compound & case & method & remark & gas-phase electronic contribution to the activation free energy at 25 °C [kJ mol⁻¹] & continuum solvation component of the Gibbs free energy barrier at 25 °C [kJ mol⁻¹] & zero-point correction to the Gibbs free energy barrier at 25 °C [kJ mol⁻¹] & thermal contribution to the activation enthalpy (excluding zero-point energy) at 25 °C [kJ mol⁻¹] & entropy term (-TΔS) of the free energy barrier at 25 °C [kJ mol⁻¹] \\
\hline
acidic Al–O hydrolysis (cluster: Al(OH)$_2$(H$_2$O)-OAl(OH)$_2$(H$_2$O), model for: Al$_2$O$_3$, etchant: aq. H$_3$O⁺) & with 3 extra water molecules treated explicitly, 1 mol L⁻¹ etchant, via hydrolysis & ωB97M-V/SMD//B3LYP-D4 & this method missed its lab check; the metal has fewer neighbors than in many solids, so may react far more easily than its film; the metal may hold too few waters; ωB97M-V's barriers on metals are below measured ones; forms with a further bridge, which can be much lower, were left out & 109.8 & -65.9 & 2.8 & -6.4 & 14.7 \\
Ge-H oxidation in GeH(SiH$_3$)F-H (SiGe model cluster) by CH3COOOH(aq) & stepwise oxidation mechanism, 3 additional explicit waters, etchant concentration 1 mol/L & ωB97M-V/SMD//B3LYP-D4 & this method missed its lab check; B3LYP-D4 and ωB97M-V disagree, so the saddle may be misplaced; probably too high, as this functional overestimates saddles with a long O-O bond; ωB97M-V's barriers for Ge and SiGe are far above those from measured etch rates & 77.2 & 7.6 & -2.4 & 2.6 & 45.2 \\
aqueous cleavage of the Ge-O bond of Ge(GeH3)3-OGeH3 (a cluster model of germanium's native oxide) by water & pure water, 3 explicit water molecules added, direct reaction, no adduct formed & ωB97M-V/SMD//B3LYP-D4 & this method missed its lab check & 71.8 & -12.0 & -9.1 & -1.6 & 51.2 \\
rupture of the silicon-silicon bond in SiH(OSiH$_3$)(SiH$_3$)-SiH$_3$ (a molecular model of native oxide on Si) on attack by the OH⁻ ion in water & 3 additional explicit water molecules, 1 M etchant, associative mechanism & ωB97M-V/SMD//B3LYP-D4 & this method missed its lab check; rough, as its top isn't a saddle & -33.4 & 8.9 & 7.5 & 1.9 & 48.3 \\
aqueous cleavage of the Si-O bond of SiH-O at a corner of the cage Si4O6, whose other corners bear H (a cluster model of hydrogen silsesquioxane) by F⁻ & 3 additional explicit water molecules, 1 M etchant, associative mechanism & ωB97M-V/SMD//B3LYP-D4 & this method missed its lab check; rough, as its top isn't a saddle & -20.6 & -3.6 & 11.6 & -0.5 & 56.8 \\
aqueous Ga-O scission with H$_3$PO$_4$ as the etching species (Ga(OH)$_2$(H$_2$O)-OGa(OH)$_2$(H$_2$O) cluster for Ga$_2$O$_3$) & 3 additional explicit water molecules, 1 M etchant, pathway in which the metal first binds the incoming group & ωB97M-V/SMD//B3LYP-D4 & this method missed its lab check; the metal has fewer neighbors than in many solids, so may react far more easily than its film; the metal may hold too few waters; ωB97M-V's barriers on metals are below measured ones; forms with a further bridge, which can be much lower, were left out & 51.8 & -10.7 & -6.0 & -1.2 & 1.2 \\
the aqueous cleavage of the Si-O bond of Si(CH3)2F-OSiH3 (a cluster model of a low-k organosilicate) by OH⁻ & 3 further explicit waters, etchant at 1 mol/L, associative path & ωB97M-V/SMD//B3LYP-D4 & this method missed its lab check & -74.9 & 57.7 & 10.1 & -3.1 & 59.3 \\
aqueous oxidation of the Si-H bond of Si(SiH3)3-H (a cluster model of silicon) by H2O2 with NH3 & +3 explicit H2O, [preassociated etchant] = 1 M, stepwise oxidation & ωB97M-V/SMD//B3LYP-D4 & this method missed its lab check; probably too high, as this functional overestimates saddles with a long O-O bond & 81.6 & -6.9 & 0.2 & 1.5 & 51.9 \\
the aqueous oxidation of the Ge-Ge bond of GeH2(GeH3)-GeH3 (a cluster model of germanium) by HOCl & 3 further explicit waters, etchant at 1 mol/L, one-step oxidation & ωB97M-V/SMD//B3LYP-D4 & this method missed its lab check; B3LYP-D4 and ωB97M-V disagree, so the saddle may be misplaced; ωB97M-V's barriers for Ge and SiGe are far above those from measured etch rates & 116.3 & -20.2 & 0.6 & 4.2 & 44.7 \\
the aqueous cleavage of the Si-O bond of Si(OSiH3)2(CH3)-OSiH3 (a cluster model of a low-k organosilicate) by H3PO4 & 3 further explicit waters, etchant at 1 mol/L, associative path & ωB97M-V/SMD//B3LYP-D4 & this method missed its lab check & -29.6 & 47.7 & 4.6 & -4.4 & 69.8 \\
the aqueous cleavage of the Si-N bond of Si(CH3)(NH2)2-NHSiH3 (a cluster model of SiCN) by water & 3 further explicit waters, in pure water, associative path & ωB97M-V/SMD//B3LYP-D4 & this method missed its lab check; ωB97M-V's Si-N barriers are far below those from measured etch rates & 27.1 & -4.1 & 8.0 & -1.9 & 47.5 \\
Si–N bond cleavage in Si(OH)$_3$-NHCH$_3$ (a cluster model of SiCN) by HF$_2$⁻ in aqueous solution & 3 additional explicit water molecules, 1 M etchant, associative mechanism & ωB97M-V/SMD//B3LYP-D4 & this method missed its lab check; ωB97M-V's Si-N barriers are far below those from measured etch rates & 81.7 & -69.6 & 5.8 & -3.1 & 7.2 \\
aqueous cleavage of the Ga-O bond of Ga(OH)2(H2O)-OIn(OH)2(H2O) (a cluster model of an oxide of In, Ga, Zn or Sn, such as IGZO or ITO) by H2O2 (keeping its O-O bond) & 3 additional explicit water molecules, 1 M etchant, pathway in which the metal first binds the incoming group & ωB97M-V/SMD//B3LYP-D4 & this method missed its lab check; the metal has fewer neighbors than in many solids, so may react far more easily than its film; the metal may hold too few waters; ωB97M-V's barriers on metals are below measured ones; forms with a further bridge, which can be much lower, were left out & 50.1 & -13.6 & -2.2 & -3.6 & 7.8 \\
Si–Si bond cleavage in the silicon cluster model Si(SiH$_3$)(OH)$_2$-SiH$_3$ by HF$_2$⁻ in the presence of NH$_4$⁺ in aqueous solution & associative reaction path, 1 M etchant as a preformed complex, 3 added explicit waters & ωB97M-V/SMD//B3LYP-D4 & this method missed its lab check & 32.1 & -32.2 & 3.2 & 0.3 & 50.5 \\
Si–F cleavage reaction of Si(OH)F$_2$-F with OH⁻ in water & 3 additional explicit water molecules, 1 M etchant, associative mechanism & ωB97M-V/SMD//B3LYP-D4 & this method missed its lab check & 81.1 & -30.4 & -8.7 & -5.9 & 13.9 \\
the aqueous cleavage of the Ga-O bond of Ga(OH)F(H2O)-OGa(OH)2(H2O) (a cluster model of Ga2O3) by water & 3 further explicit waters, in pure water, hydrolysis & ωB97M-V/SMD//B3LYP-D4 & this method missed its lab check; the metal has fewer neighbors than in many solids, so may react far more easily than its film; the metal may hold too few waters; ωB97M-V's barriers on metals are below measured ones; forms with a further bridge, which can be much lower, were left out & 39.6 & -16.5 & 0.4 & -2.6 & 5.9 \\
oxidation of the Si-Si bond in the silicon cluster model Si(SiH$_3$)$_2$(OH)-SiH$_3$ by HOCl in aqueous solution & one-step oxidation pathway at c$_{etchant}$ = 1 M, model with 3 additional explicit H₂O & ωB97M-V/SMD//B3LYP-D4 & this method missed its lab check & 67.3 & -42.7 & -3.6 & -1.5 & 56.7 \\
Si–O bond-breaking reaction of the HF$_2$⁻ anion with the gallium silicate cluster Si(OH)$_3$-OGa(OH)$_2$(H$_2$O) in water & 3 additional explicit water molecules, 1 M etchant, associative mechanism & ωB97M-V/SMD//B3LYP-D4 & this method missed its lab check; the metal has fewer neighbors than in many solids, so may react far more easily than its film; the metal may hold too few waters; forms with a further bridge, which can be much lower, were left out & 61.8 & -13.9 & -11.4 & -0.3 & 1.2 \\
aqueous-phase Ti–O bond scission by HF + H$_3$O⁺ in the TiO$_2$ model cluster TiF$_3$-OTi(OH)$_3$ & 3 additional explicit water molecules, 1 M preassociated etchant, incoming ligand binds to the metal first & ωB97M-V/SMD//B3LYP-D4 & this method missed its lab check; the metal has fewer neighbors than in many solids, so may react far more easily than its film; the metal may hold too few waters; ωB97M-V's barriers on metals are below measured ones; forms with a further bridge, which can be much lower, were left out & 65.9 & -12.3 & -7.6 & 1.5 & -5.6 \\
H$_3$PO$_4$-promoted Si–O hydrolysis in water of Si(OSiH$_3$)(CH$_3$)$_2$-OSiH$_3$ (a cluster model of low-k organosilicate glass) & 3 additional explicit water molecules, 1 M etchant, direct pathway without adduct formation & ωB97M-V/SMD//B3LYP-D4 & this method missed its lab check & 57.7 & -13.9 & 1.2 & -0.5 & 58.3 \\
aqueous cleavage of the Si-O bond of Si(CH2NH2)(OH)2-OSiH3 (a cluster model of a low-k film or a silane's monolayer) by F⁻ & 3 additional explicit water molecules, 1 M etchant, associative mechanism & ωB97M-V/SMD//B3LYP-D4 & this method missed its lab check & 16.7 & 38.0 & -9.9 & 1.6 & -3.7 \\
cleavage of the Si–O bond in Si(CH$_3$)$_3$-OSiH$_3$, a molecular model of low-k organosilicate glass, by aqueous NH$_3$ & 3 additional explicit water molecules, 1 M etchant, associative mechanism & ωB97M-V/SMD//B3LYP-D4 & this method missed its lab check & 169.0 & -122.5 & 11.1 & -2.7 & 57.0 \\
aqueous cleavage of the Si-H bond of SiH(SiH3)2-H (a cluster model of silicon) by HF with HCl & microsolvated by 3 additional H2O, c(preassociated etchant) = 1 mol/L, direct path without an adduct & ωB97M-V/SMD//B3LYP-D4 & this method missed its lab check & 50.1 & -3.2 & -0.5 & 1.7 & 47.8 \\
the aqueous cleavage of the Si-O bond of Si(OSiH3)(OH)2-OSiH3 (a cluster model of SiO2) by HF2⁻ with NH4⁺ & 3 further explicit waters, etchant at 1 mol/L, its parts already together, associative path & ωB97M-V/SMD//B3LYP-D4 & this method missed its lab check & -36.6 & 13.9 & 15.6 & -4.8 & 66.7 \\